Computed values

| Formula | Space group | Case | Functional | Remark | Result | measured |
|---|---|---|---|---|---|---|
| W/o-Hf0.5Zr0.5O2/W stack in short circuit ((001)-oriented Pca2_1 film, (110)-oriented metal) | - | 8 cation planes thick, ordered alloy, bcc W strained to fit the film, abrupt single-domain model, polarization counted from cubic fluorite, with Al in place of all the outermost cations and 1/2 O removed for each outermost cation at its top interface | r2SCAN+rVV10 | not checked against measurements; such voltages were far off in lab checks, mostly with the wrong sign | built-in voltage (top electron barrier minus bottom, at zero displacement field) 0.16 V | - |
| gas-phase ion-pair formation e⁻ + Si(NMe2)3(OH) → Si(NMe2)2(OH)⁺ + NMe2⁻ + e⁻ | - | - | r2SCAN-D4//ωB97X-D3(BJ) | not checked against measurements | thermochemical threshold energy at 0 K 9.00 eV | - |
| amorphous oxide with a metal composition of In:Ga:Zn = 2:1:3 | - | O atom (bonded to 2 Ga and 1 Zn at 1.82 to 1.98 Å), sample 2, generated by quenching, no defect introduced | r2SCAN | such values missed their lab check; a learned potential made the glass | quadrupole coupling C_Q of ¹⁷O 4.40 MHz; field-gradient asymmetry η 0.37 | - |
| monoclinic zirconium(IV) oxide | - | Ir substituting for Zr, ground-state structure at each charge state q | HSE06 | the supercell may bias an open shell's anisotropy; not checked against measurements | change in formation energy at a hydrostatic volume change of -1.5% (charge 0) -30 meV; change in formation energy at a hydrostatic volume change of +1.5% (charge 0) 37 meV; change in formation energy at -2% biaxial strain in the (001) plane (charge 0) -238 meV; change in formation energy at +2% biaxial strain in the (001) plane (charge 0) 173 meV; change in formation energy at -1% strain under uniaxial stress along [100] (charge 0) 0 meV; change in formation energy at +1% strain under uniaxial stress along [100] (charge 0) 4 meV | - |
| pentatitanium trisilicide | P63/mcm | (10-10) slab, outer planes as cut: Ti2/Ti2/Ti2Si2/Ti2 at depths of 0.0/0.5/2.2/3.8 Å | rev-vdW-DF2 | not checked against measurements | work function 4.04 eV | Ti5Si3 (P63/mcm): work function 3.71 eV |
| Pca2₁ ZrO2 with 3.12% Sr on cation sites, compensated by vacancies on 1.56% of O sites | - | (001) epitaxial film, -3% biaxial strain, alloy modeled by one Zr31SrO63 SQS | r2SCAN | not checked against measurements | mean static permittivity (at fixed strain) 23.6; static permittivity normal to the film (at fixed strain) 27.4; mean optical permittivity 4.99; static permittivity along the long axis a (at fixed strain) 20.0; static permittivity along b (at fixed strain) 23.3; static permittivity along the polar axis c (at fixed strain) 27.4 | - |
| AlN(0001) with 3/4 ML NH2 and 1/4 ML NH3 on the top-layer Al atoms | - | reaction N-H* + Ru(EtCp)2 → N-Ru(EtCp)* + EtCpH (Ru(EtCp)2 = bis(ethylcyclopentadienyl)ruthenium), 1.00 nm² surface unit cell, gas-phase pressure of 10 Pa | transition-state theory on rev-vdW-DF2//r2SCAN+rVV10 | this method missed its lab check on sticking probabilities; a lower path may exist; crowded by its periodic images; the polar slab has an unscreened field | log10 of the net rate per site in s⁻¹, ignoring competing reactions (150 °C) -32.8; log10 of the net rate per site in s⁻¹, ignoring competing reactions (250 °C) -26.7; log10 of the net rate per site in s⁻¹, ignoring competing reactions (350 °C) -22.4; log10 of the net rate per site in s⁻¹, ignoring competing reactions (450 °C) -19.4 | - |
| free-standing (001) slab of polar orthorhombic (Pca21) Hf0.5Zr0.5O2 with 6 cation layers | - | polar c axis, alternating Hf and Zr planes, 1 HCl adsorbed on each surface per 26 Å² cell, surfaces labeled by the as-cut polarization | HSE06 on r2SCAN+rVV10 geometries | not checked against measurements; the film left that phase as it relaxed, and what it became depends on the search | excess energy per surface area (mean of both faces, relative to the crystal and free HCl at 0 K) 0.589 J/m²; energy relative to the bulk monoclinic (P21/c) phase and free HCl at 0 K 229.3 meV per cation | - |
| the gas-phase ion-pair formation e⁻ + GeMe2 → GeMe⁺ + CH3⁻ + e⁻ | - | - | ωB97M-V//ωB97X-D3(BJ) | not checked against measurements; a structure keeps a stray imaginary mode | thermochemical threshold energy at 0 K 9.57 eV | - |
| nitrogen-on-oxygen substitutional defect in amorphous indium-gallium-zinc oxide (In:Ga:Zn molar ratio of 2:3:1) | - | O site, d(Ga–O) = 1.81, 1.87 Å and d(In–O) = 2.25 Å in the defect-free cell | r2SCAN | a learned potential made the glass; not checked against measurements, and a related check on crystals missed; a single hole may be bound too weakly; one site in one model | effective correlation energy U -0.23 eV | - |
| the aqueous reaction H2O + In(OH)2(NHIn(OH)2(H2O))(H2O) → In(OH)2(NH2)(H2O) + In(OH)3(H2O) | - | undissociated molecules at 1 mol/L in pure water, no explicit solvent | LC-ωPBE-D3(BJ)/SMD//B3LYP-D4 | checked against only a few measurements | Gibbs energy of reaction at 25 °C -5.6 kJ/mol | - |
| a-InGaZnO4 (low density, 5.24 g/cc) | - | O atom (neighbours Zn at 1.88 Å (which has 4 O), Zn at 1.93 Å (4 O), In at 2.01 Å (5 O); 2.99 Å from the defect) at an O vacancy holding one H (charge +1; as H on metal; the missing O was bonded to 2 In and 2 Zn; nearest metals In at 2.2 Å, Zn at 2.3 Å, Zn at 3.2 Å, In at 3.3 Å and Ga at 3.5 Å) | LAK on r2SCAN geometries | such values missed their lab check; a learned potential made the glass; includes a lasting rearrangement of the glass | quadrupole coupling C_Q of ¹⁷O 5.16 MHz; field-gradient asymmetry η 0.35 | - |
| amorphous Al2O3 with 7.2 OH per nm² | - | F atom (bonded to Ti; one of 3 alike) of intact adsorbed TiF4, coverage 0.90 per nm² | HSE06 ΔSCF on r2SCAN+rVV10 geometries | not checked against measurements; one small patch, and a learned potential made the glass; the surface is metastable, as it has a lower form; partly dissociated, with a bond stretched by over 18%; a bond of the surface opens | core-level F 1s binding-energy shift (relative to F bonded to Ti in gaseous TiF4) -3.64 eV | - |
| 3-atom tin cluster on the (111) surface of copper | - | without surface reaction | PBEsol | the same calculation in r2SCAN+rVV10 missed its lab check | energy of the heaped or upright form less the flat-lying form 1.38 eV | - |
| B diffusion in bulk bcc W | - | - | r2SCAN | this method missed its lab check | migration barrier of the interstitial B 1.70 eV | - |
| amorphous SiO2 with 4.1 OH per nm² | - | etch step (*O)Si(OH)3 + H3PO4(g) → *OH + Si(OH)3(OPO(OH)2)(g) (H3PO4 breaking the last Si-O back bond; once the site has reacted with 2 H2O), at the Si that starts bonded to O at 1.61, O at 1.61, O at 1.63 and O at 1.65 Å, whose 1.63 Å bond breaks, 1.45 nm² cell | RPBE//r2SCAN+rVV10 | r2SCAN+rVV10 missed its lab check on barriers; a higher saddle may lie on the way; one patch of a glass that a learned potential made; one site of one small amorphous model; the surface is metastable, as it has a lower form | activation barrier (from the adsorbed state) 2.52 eV; transition-state energy (relative to the separated reactants) 2.17 eV; reverse barrier (from the adsorbed products) 1.88 eV; overall barrier (largest rise from any state to a later one, desorption included) 2.52 eV | - |
| AlBr on Mo(111) | - | - | r2SCAN+rVV10//rev-vdW-DF2 | the same calculation in rev-vdW-DF2 missed its lab check; some starts fell apart, so it may be short-lived | adsorption energy (negative if bound) -4.26 eV; formation energy (against Al(s), HBr(g) and H2(g)) -3.51 eV | - |
| gas-phase dissociation SiMe2Cl2⁻ → SiMe2Cl + Cl⁻ | - | - | ωB97M-V//ωB97X-D3(BJ) | not checked against measurements; the ion is at best metastable | dissociation energy at 0 K 1.25 eV | - |
| reaction Co(Me-amd)2(g) + 4/3 AlH(CH3)2(g) → CoAl(s) + 1/3 AlH2(Me-amd)(g) + 5/3 CH3CN(g) + 13/6 C2H4(g) + 5/3 HCN(g) + 25/6 H2(g) | - | Me-amd: N,N'-dimethylacetamidinate | ωB97M-V with measured sublimation enthalpies and rev-vdW-DF2's formation energy of the solid | this method missed its lab check | reaction enthalpy at 298 K 2.27 eV | - |
| bare (110) face of NiAl | - | Ru atom (in a molecule with no bond to the surface; bonded to 10 C) of intact adsorbed Ru(EtCp)2, θ = 1.08 nm⁻² | r2SCAN on r2SCAN+rVV10 geometries | - | Bader charge of Ru (ground state) 0.56 e | - |
| CH3OH(ads) → CH2OH(ads) + H(ads) on the Ru(0001) surface | - | - | optB88-vdW//rev-vdW-DF2 | not checked against measurements | reaction energy (each species adsorbed separately) -0.10 eV | - |
| FeB-type YPt | - | r2SCAN-relaxed structure, b < c < a | LAK | - | ballistic conductance per area (across the (111) plane) 0.461 ×10¹⁵ S/m² | - |
| SrTiO3 crystallized in a perovskite lattice | - | (110) film at +0.5% biaxial strain, space group Cc, pseudocubic axes a ≤ b, single domain at 0 K and fixed strain | LDA | the same calculation in r2SCAN+rVV10 missed its lab check; a very soft mode makes the permittivity uncertain normal to the film; functionals disagree over twofold along one direction; functionals disagree on how polar it is; the cell is polar, so this may be a frozen ferroelectric's response; its symmetry isn't settled; omits the quantum motion that keeps real SrTiO3 non-polar | mean static permittivity 3100; static permittivity normal to the film 4460; static permittivity along a 3430; static permittivity along b 3510; static permittivity along c 2370 | - |
| F-for-O substitution in amorphous In-Ga oxide with 1 In to every 1 Ga | - | O site, originally CN = 3 with r(O–Ga) = 1.84, 1.84 Å and r(O–In) = 2.18 Å, E_C − E_F = 0, w.r.t. ½F2 and ½O2 | r2SCAN | a learned potential made the glass; not checked against measurements; one site in one model; in a larger cell the conduction band may take its electrons | formation energy (charge -1) 1.13 eV | - |
| beta-Si3N4 | P63/m | vacancy of Si, net spin 1 μB at charge -1 and 0 μB at charge -2 | HISS | such values missed their lab check | emission width at 0 K (electron capture at charge -1) 0.68 eV; emission width at 0 K (hole capture at charge -2) 0.58 eV | - |
| the gas-phase reaction Si(CH3)3(OCH3) + cyclo[CH2SiH2CH2SiH2] → Si(CH3)3(CH2SiH2CH2SiH2OCH3) | - | second reactant: a molecular model of a carbosilane ring of two Si; surface modeled: a low-k organosilicate | PW6B95-D3(BJ)//ωB97X-D3(BJ) | not checked against measurements | reaction enthalpy at 298 K -80.2 kJ/mol | - |
| F/Si(100)-(2×1) with F-Si-Si-F dimers | - | etch step (*Ge)(*Si)(*SiF)SiF + HF(g) → (*Ge)(*SiF)SiF2 + *SiH (HF breaking the Si-Si back bond; Ge in place of one of the site's Si neighbours), periodic slab with a lateral area of 1.18 nm² | r2SCAN+rVV10 | - | Si-F distance at the transition state (a bond that the reaction forms) 1.89 Å; Si-H distance at the transition state (a bond that the reaction forms) 1.97 Å; F-H distance at the transition state (a bond that the reaction breaks) 1.05 Å; Si-Si distance at the transition state (a bond that the reaction breaks) 2.76 Å; lower bound on the transition state's imaginary frequency 456 cm-1 | - |
| gas-phase oxidative addition of CH4 to Ni(CO)3 to form NiH(CH3)(CO)3 | - | - | PW6B95-D3(BJ)//ωB97X-D3(BJ) | the same calculation in ωB97M-V missed its lab check on activation energies; a far lower saddle may exist | activation enthalpy at 298 K (from separated reactants, singlet path) 226.7 kJ/mol | - |
| an isolated pair of neutral F and Se atoms | - | lowest electronic state found, relative to the separate atoms | scalar-relativistic MP2 | not checked against measurements | interaction energy (0.15 Å apart) 10195.5 eV; interaction energy (0.2 Å apart) 5876.9 eV; interaction energy (0.25 Å apart) 3777.6 eV; interaction energy (0.3 Å apart) 2490.8 eV; interaction energy (0.35 Å apart) 1688.7 eV; interaction energy (0.4 Å apart) 1180.2 eV | - |
| Pca2₁ Hf0.5Zr0.5O2 with 3.12% Mg on cation sites, compensated by vacancies on 1.56% of O sites | - | epitaxially strained to the (111) plane of the polar phase at +1% biaxial strain, in its own lowest-energy orientation, single Zr16Hf15MgO63 SQS | r2SCAN | not checked against measurements | shortest edge of the pseudocubic cell 5.075 Å; middle edge of the pseudocubic cell 5.102 Å; longest edge of the pseudocubic cell 5.284 Å | - |
| gas-phase dissociative ionization e⁻ + PH2(tBu) → PH2 + tBu⁺ + 2 e⁻ | - | - | PBE0-D3(BJ)//ωB97X-D3(BJ) | not checked against measurements | thermochemical threshold energy at 0 K 9.35 eV | - |
| the reactant complex of the gas-phase abstraction Ni(acac)2 + Cl → Ni(CH3C(O)CHC(CH2)O)(acac) + HCl | - | quartet; acac: acetylacetonate | PBE0-D3(BJ)//ωB97X-D3(BJ) (ωB97X-V for some structures) | not checked against measurements; a ground state's spin is unsure | enthalpy at 298 K relative to the separated reactants -114.9 kJ/mol | - |